cubic Co2MnGe [Fm-3m], Li substituting for Co, site fraction 1/16 by r2SCAN meta-GGA (remark: doubtful: the average over energy may be far from the value at the Fermi level itself, and can even change the other way) -> spin polarisation near the Fermi level 32.03 %
TaPd14Cu [P4/mmm], Fe substituting for Pd (site 3 of 5), 1 in 28 by r2SCAN meta-GGA -> spin polarisation near the Fermi level -7.91 %, net spin moment of the cell 5.069 μB, largest spin moment on one atom 3.638 μB
trigonal SnFe5 [P-3m1], (10-10) surface plane, 3.5 Å thick film by HISS (remark: doubtful) -> spin polarisation near the Fermi level 42.78 %
zeta′-SnAu5, Mn substituting for Au (next to 9 Au and 3 Sn), site fraction 1/20 by DFT (PBEsol) -> spin polarisation near the Fermi level -16.43 %, largest spin moment on one atom 4.095 μB
L12 Pd3V by r2SCAN meta-GGA -> spin polarisation near the Fermi level 58.35 %, largest spin moment on one atom 1.613 μB
AlCo2Si, (110) slab, around 8 Å in thickness, indices relative to the ordered structure's axes, outermost Al exchanged for In by DFT (PBEsol) (remark: doubtful) -> spin polarisation near the Fermi level -12.06 %
trigonal V2HfSr3O9 [P-3m1], Fe substituting for vanadium, site fraction 1/4 by r2SCAN meta-GGA (remark: doubtful) -> spin polarisation near the Fermi level 20.64 %, net spin moment of the cell 6.573 μB, largest spin moment on one atom 3.937 μB
tetragonal Pd6VTa [P4/mmm], Ti substituting for vanadium, site fraction 1/4 by r2SCAN meta-GGA (remark: doubtful: the average over energy may be far from the value at the Fermi level itself, and can even change the other way) -> spin polarisation near the Fermi level 64.83 %